amorphous Al2O3 surface with OH at an areal density of 7.2 nm⁻², surface Al atom (bonded to 4 O, and to O of the adsorbate; 1.7 Å below the adsorbate-free surface's top heavy atom) beside intact adsorbed AlMe2(OiPr), 0.90 nm⁻² coverage | r²SCAN ΔSCF on r²SCAN+rVV10 geometries (remark: its lab check passed, but had no case like this; one small patch, and a learned potential made the glass; the surface is metastable, as it has a lower form; its calibration, in a metal, may not carry over; a bond of the surface opens) | core-level Al 2p3/2 binding energy (from the vacuum level of the adsorbate-free surface, calibrated to one measured line) 79.78 eV
bare (110) face of RuAl, surface Al atom (bonded to 6 Ru and Al, and to O of the adsorbate; 0.1 Å above the adsorbate-free surface's top heavy atom) beside intact adsorbed Ti(OMe)4, 1.00 nm⁻² coverage | r²SCAN ΔSCF on r²SCAN+rVV10 geometries (remark: its lab check passed, but had no case like this; its calibration, in a metal, may not carry over) | core-level Al 2p3/2 binding energy (from the Fermi level, calibrated to one measured line) 72.19 eV
α-cristobalite SiO2(101) with 4.9 single silanols per nm², Al atom (in C2H8AlHfO3; bonded to 2 O and 2 C) of the adsorbed product of the step Hf-O-H* + AlMe3 → Hf-O-AlMe2* + CH4 (earlier: HfCl4 binds at O-H and loses Cl as HCl, then H2O replaces the grafted group's Cl with OH, releasing HCl (three times)), coverage 0.61 per nm² | PBEsol ΔSCF on r²SCAN+rVV10 geometries (remark: its lab check passed, but had no case like this; its calibration, in a metal, may not carry over; the product may have lower forms) | core-level Al 2p3/2 binding energy (from the vacuum level of the adsorbate-free surface, calibrated to one measured line) 78.74 eV
partially F-terminated AlN(0001) (three F to every four top Al atoms), surface Al atom (bonded to 3 N and 2 F; 1.7 Å below the adsorbate-free surface's top heavy atom) beside reacted SiCl4 (split into Cl3Si (on F) and Cl (on Al)), 1.00 nm⁻² coverage | HSE06 ΔSCF on r²SCAN+rVV10 geometries (remark: its lab check passed, but had no case like this; the slab has an unscreened polarization field; the slab's own field lowers the top's lines by roughly 0.55 eV against the substrate's; its calibration, in a metal, may not carry over; other products may be lower) | core-level Al 2p3/2 binding energy (from the vacuum level of the adsorbate-free surface, calibrated to one measured line) 80.99 eV
bare Al(111), surface Al atom (bonded to 9 Al, and to Hf of the adsorbate; level with the adsorbate-free surface's top heavy atom; one of 2 alike) beside intact adsorbed HfCl4, coverage 0.91 per nm² | PBEsol ΔSCF on r²SCAN+rVV10 geometries (remark: its lab check passed, but had no case like this) | core-level Al 2p3/2 binding energy (from the Fermi level, calibrated to one measured line) 72.48 eV | core-level Al 2p3/2 binding-energy shift (relative to the substrate's own line) -0.16 eV
bare (110) face of NiAl, surface Al atom (bonded to 6 Ni and 2 Al, and to Ga of the adsorbate; 0.2 Å above the adsorbate-free surface's top heavy atom) beside intact adsorbed GaEt3, 1.08 nm⁻² coverage | RPBE ΔSCF on r²SCAN+rVV10 geometries (remark: its lab check passed, but had no case like this; its calibration, in a metal, may not carry over; at best metastable, as a reacted form is lower) | core-level Al 2p3/2 binding energy (from the Fermi level, calibrated to one measured line) 72.85 eV